{"formula": "La2FeGaO6", "sg": "P21/c", "xc": "r2SCAN meta-GGA", "volume [A^3/atom]": 12.0}
{"formula": "Lu2SrS4", "sg": "No. 62", "xc": "r2SCAN meta-GGA", "calculated band gap [eV]": 1.99}
{"formula": "2H-NbTe2", "sg": "P63/mmc", "xc": "r2SCAN+rVV10", "E_exf [meV Å⁻²]": 22.1, "exfoliation energy E_exf (dispersion term omitted) [meV Å⁻²]": 4}
{"formula": "CuCoZr", "sg": "No. 74", "xc": "r2SCAN meta-GGA", "density [g/cm³]": 8.22, "energy relative to competing phases [meV atom⁻¹]": 117, "atomisation energy per atom [eV per atom]": 4.90, "density of states at the Fermi energy [per eV per atom]": 0.68}
{"formula": "ZnAg2GeSe4", "sg": "No. 82", "xc": "r2SCAN meta-GGA", "B0 [GPa]": 56}
{"formula": "Co24Pt5", "sg": "I-43m", "case": "(100) surface", "xc": "r2SCAN meta-GGA", "surface energy per unit area [J/m^2]": 2.31}
{"formula": "Zr2Hf3Ge3", "sg": "No. 193", "case": "(11-22) surface plane", "xc": "r2SCAN meta-GGA", "surface energy per unit area [J/m^2]": 1.81}
{"formula": "AlTaHfC", "sg": "No. 186", "xc": "r2SCAN meta-GGA", "E_form [eV per atom]": -0.70}
{"formula": "GaY2As", "sg": "No. 63", "xc": "r2SCAN+rVV10", "B0 [GPa]": 77}
{"formula": "Nb2TaC3", "sg": "No. 71", "xc": "r2SCAN meta-GGA", "density [g/cm³]": 9.95, "energy relative to competing phases [meV atom⁻¹]": 15, "atomisation energy per atom [eV per atom]": 7.93, "density of states at the Fermi energy [per eV per atom]": 0.33}
{"formula": "CdBeS2", "sg": "Pna21", "xc": "evGW0 from r2SCAN", "lowest direct quasiparticle bandgap at the evGW₀ level [eV]": 4.19}
{"formula": "Al15Mg8CuO32", "sg": "No. 166", "xc": "r2SCAN meta-GGA", "remark": "the magnetic order is undecided", "total magnetic moment per atom [Bohr magnetons per atom]": 0.04}
{"formula": "BiSbTeSe2", "sg": "No. 160", "xc": "rev-vdW-DF2", "volume [A^3/atom]": 29.9}
{"formula": "La3SiN", "sg": "No. 62", "case": "(100) surface plane", "xc": "r2SCAN meta-GGA", "vacuum work function [eV]": 2.43}
{"formula": "ReHf2B2", "sg": "No. 127", "xc": "r2SCAN meta-GGA", "total magnetic moment per atom [Bohr magnetons per atom]": 0.00}
{"formula": "double perovskite WMgBa2O6", "xc": "HSE06 hybrid DFT", "calculated direct band gap [eV]": 4.47, "density [g/cm³]": 7.23, "energy relative to competing phases [meV atom⁻¹]": -44}
{"formula": "BaCaHg2", "sg": "Fm-3m", "xc": "r2SCAN meta-GGA", "E_form [eV per atom]": -0.55}
{"formula": "Ag2GeSe2S", "sg": "No. 36", "case": "H_i", "xc": "the study of a defect (r2SCAN+rVV10, against HSE06's band edges)", "defect formation enthalpy at mid-gap EF under the growth conditions most favourable to the defect [eV]": 1.18}
{"formula": "Ti3Mg2O8", "sg": "No. 186", "case": "(10-13) surface plane", "xc": "r2SCAN meta-GGA", "surface energy per unit area [J/m^2]": 1.13}
{"formula": "Rh2HfGd", "sg": "No. 123", "xc": "r2SCAN meta-GGA", "transport spin polarization (negative if minority spins dominate) [%]": 9, "ωp,min over all directions [eV]": 4.60, "ωp (maximum over directions) [eV]": 5.44, "ρλ figure of merit [10⁻¹⁶ Ω m²]": 11.1, "ρ0λ along the optimal transport axis [10⁻¹⁶ Ω m²]": 9.7, "ρ0λ along the worst transport axis [10⁻¹⁶ Ω m²]": 12.0}
{"formula": "CdMgTe2", "sg": "No. 115", "case": "Va_Cd⁰, Cd-rich regime", "xc": "r2SCAN+rVV10", "ΔEf [eV]": 3.29}
{"formula": "Cu2Mg4Ca", "sg": "No. 136", "xc": "r2SCAN meta-GGA", "density [g/cm³]": 3.00, "energy relative to competing phases [meV atom⁻¹]": 58, "atomisation energy per atom [eV per atom]": 2.45, "density of states at the Fermi energy [per eV per atom]": 0.39}
{"formula": "GaCo8Fe4Si3", "sg": "No. 166", "xc": "r2SCAN meta-GGA", "E_form [eV per atom]": -0.39}
{"formula": "Ir2LaO6", "sg": "No. 162", "xc": "r2SCAN meta-GGA", "E_form [eV per atom]": -1.66}